First-principles data

| formula | space group | case | theory | result | expt. |
|---|---|---|---|---|---|
| Ta3Ti2C5 | C2/m | - | r2SCAN meta-GGA | ρ 10.76 g/cm³; nearest-neighbor distance averaged over all atoms 2.186 angstrom; cell parameter a 9.871 angstrom; b lattice parameter 4.424 angstrom; c 6.980 angstrom; ∠(a, c) of the conventional cell 135.0 ° | - |
| SrSnSe3 | P63/mmc | - | DFT (PBEsol) | ρ 5.391 g/cm³; nearest-neighbor distance averaged over all atoms 2.858 angstrom; cell parameter a 6.949 angstrom; c 6.529 angstrom; average Se-site bond length (2 nearest neighbors) 2.703 angstrom | - |
| CoGe3 | P42/mnm, #136 | - | DFT (PBE) | ρ 6.616 g/cm³; nearest-neighbor distance averaged over all atoms 2.325 angstrom; cell parameter a 6.603 angstrom; c 6.374 angstrom; mean first-shell distance ⟨R⟩ for the Ge site 2.695 angstrom | - |
| AuNi3In4 | P3m1 | - | DFT (PBEsol) | ρ 9.835 g/cm³; nearest-neighbor distance averaged over all atoms 2.577 angstrom; cell parameter a 3.201 angstrom; c 15.84 angstrom; average Ni-site bond length (6 nearest neighbors) 2.518 angstrom | - |
| CuGaSTe | Pm, #6 | - | DFT (PBE) | ρ 4.497 g/cm³; nearest-neighbor distance averaged over all atoms 2.400 angstrom; cell parameter a 6.369 angstrom; b lattice parameter 3.843 angstrom; c 8.957 angstrom; ∠(a, c) of the conventional cell 99.32 ° | - |
| IrRhPt6 | P-6m2, #187 | - | r2SCAN meta-GGA | ρ 20.21 g/cm³; nearest-neighbor distance averaged over all atoms 2.715 angstrom; cell parameter a 5.462 angstrom; c 4.661 angstrom; average Pt-site bond length (12 nearest neighbors) 2.773 angstrom | - |
| AlLuTa2O8 | P2, #3 | - | DFT (PBE) | ρ 8.309 g/cm³; nearest-neighbor distance averaged over all atoms 1.949 angstrom; cell parameter a 4.766 angstrom; b lattice parameter 5.693 angstrom; c 5.096 angstrom; ∠(a, c) of the conventional cell 90.88 ° | - |
| corundum-type Ti2O3 | R-3c | - | DFT (PBEsol) | ρ 4.702 g/cm³; nearest-neighbor distance averaged over all atoms 1.997 angstrom; cell parameter a 5.036 angstrom; c 13.87 angstrom; average Ti-site bond length (6 nearest neighbors) 2.025 angstrom | density = 4.59 g/cm³ (corundum type, 298 K), a = 5.148, c = 13.63 Å (corundum type) |
| Pb2LaTaO6 | C2/m, #12 | - | DFT (PBEsol) | ρ 9.036 g/cm³; nearest-neighbor distance averaged over all atoms 2.128 angstrom; cell parameter a 10.04 angstrom; b lattice parameter 5.892 angstrom; ∠(a, c) of the conventional cell 123.5 °; average Pb-site bond length (5 nearest neighbors) 2.562 angstrom | - |
| CuAg2TeS3Br | Cm | - | DFT (PBE) | ρ 4.951 g/cm³; nearest-neighbor distance averaged over all atoms 2.411 angstrom; cell parameter a 8.863 angstrom; b lattice parameter 7.548 angstrom; c 5.871 angstrom; ∠(a, c) of the conventional cell 95.37 ° | - |
| zinc-blende CdS | F-43m | - | r2SCAN meta-GGA | ρ 4.740 g/cm³; nearest-neighbor distance averaged over all atoms 2.543 angstrom; cell parameter a 5.872 angstrom; average S-site bond length (4 nearest neighbors) 2.543 angstrom | density = 4.82 g/cm³ (cubic), a = 5.82 Å (zincblende, 300 K) |
| Au3Ge | Fm-3m, #225 | - | r2SCAN meta-GGA | ρ 15.42 g/cm³; nearest-neighbor distance averaged over all atoms 2.852 angstrom; cell parameter a 6.587 angstrom; average Ge-site bond length (8 nearest neighbors) 2.852 angstrom | - |
| LaSbIn2O6 | R32, #155 | - | DFT (PBEsol) | ρ 7.092 g/cm³; nearest-neighbor distance averaged over all atoms 2.168 angstrom; cell parameter a 5.830 angstrom; c 13.99 angstrom; average Sb-site bond length (3 nearest neighbors) 2.209 angstrom | - |
| Cd2HgSe3 | P3m1, #156 | - | DFT (PBE) | ρ 6.112 g/cm³; nearest-neighbor distance averaged over all atoms 2.686 angstrom; cell parameter a 4.395 angstrom; c 10.76 angstrom; average Se-site bond length (4 nearest neighbors) 2.691 angstrom | - |
| NaCl-type cadmium selenide | - | initial structure: rock salt | PBE+D3(BJ) | ρ 7.011 g/cm³; nearest-neighbor distance averaged over all atoms 2.830 angstrom; cell parameter a 5.660 angstrom; shortest Cd–X distance (X any atom) 2.830 angstrom | CdSe (P63mc): density = 5.74 g/cm³ (300 K) |
| Cs2ZrBrI5 | I4mm, #107 | - | DFT-LDA | ρ 5.140 g/cm³; nearest-neighbor distance averaged over all atoms 3.016 angstrom; cell parameter a 7.935 angstrom; c 10.99 angstrom; average Zr-site bond length (6 nearest neighbors) 2.786 angstrom | - |